With DFT-HSE06, we obtain for a P-on-C substitution neighboring a vanadium-on-Si substitution in 4H-CSi (space group P6$_3$mc) (4H polytype, charge 0, spin 1, on the quasi-cubic site of C and the quasi-cubic site of Si, about C3v symmetry, nucleus: Si with 3 C at 1.86 to 1.88 Å and 1 P at 2.15 Å, 3.72 Å from the atom with the most spin, mean of 3 alike) (remark: the isotropic part lacks core polarization) an isotropic ²⁹Si hyperfine coupling a of -9.19 MHz and an axial ²⁹Si hyperfine coupling b (A∥ = a + 2b) of -0.97 MHz.
Calculations on a $\mathrm{Sn_{Si}}$-$\mathrm{Co_{i}}$ pair in Si (charge +1, spin 1, about C2v symmetry, nucleus: Si with 4 Si at 2.35 to 2.36 Å, 4.53 Å from the atom with the most spin, mean of 4 alike) with DD-PBE0 on HSE06 geometries (remark: the isotropic part lacks core polarization) yield an isotropic ²⁹Si hyperfine coupling a of -4.36 MHz and an axial ²⁹Si hyperfine coupling b (A∥ = a + 2b) of -0.84 MHz.
Calculations on a $\mathrm{Ga_{Si}}$-$\mathrm{Na_{i}}$ pair in low quartz (O$_2$Si) (charge +1, spin 1/2, about C1 symmetry, nucleus: Si with 4 O at 1.60 to 1.62 Å, 3.68 Å from the atom with the most spin) with PBEsol on HSE06 geometries (remark: HSE06, which gave the structure, may spread the hole too far; the isotropic part lacks core polarization) yield an isotropic ²⁹Si hyperfine coupling a of 6.26 MHz and an axial ²⁹Si hyperfine coupling b (A∥ = a + 2b) of -0.37 MHz.
With PBEsol on HSE06 geometries, we obtain for interstitial Cr in zinc-blende SiGe (space group F-43m) (an ordered alloy, charge +1, spin 5/2, about Td symmetry, nucleus: Si with 4 Ge at 2.40 Å, 6.07 Å from the atom with the most spin, mean of 12 alike) (remark: the isotropic part lacks core polarization) an isotropic ²⁹Si hyperfine coupling a of -1.61 MHz and an axial ²⁹Si hyperfine coupling b (A∥ = a + 2b) of -0.19 MHz.
Calculations on Sn on Hf's site in HfSiO4 (space group I41/amd) (charge +1, spin 1/2, about C1 symmetry, nucleus: Si with 4 O at 1.61 to 1.66 Å, 2.94 Å from the atom with the most spin) with PBEsol on HSE06 geometries (remark: the isotropic part lacks core polarization) yield an isotropic ²⁹Si hyperfine coupling a of 10.6 MHz and an axial ²⁹Si hyperfine coupling b (A∥ = a + 2b) of -0.44 MHz.
Calculations on a $\mathrm{F_{O}}$-$\mathrm{H_{i}}$ pair in tetragonal O$_4$SiZr (space group I4$_1$/amd) (charge -1, spin 1/2, about C1 symmetry, nucleus: Si with 1 H at 1.46 Å, 3 O at 1.65 to 1.68 Å and 1 F at 1.96 Å, 3.63 Å from the atom with the most spin) with PBEsol on HSE06 geometries (remark: the isotropic part lacks core polarization) yield an isotropic ²⁹Si hyperfine coupling a of -76.4 MHz and an axial ²⁹Si hyperfine coupling b (A∥ = a + 2b) of -1.81 MHz.